With PET-OMat-S (machine-learned potential), we obtain for a (11-20) slab of BaHfCCl (R3m, #160) (t_film = 5.4 Å) a surface formation energy of 0.50 J/m2.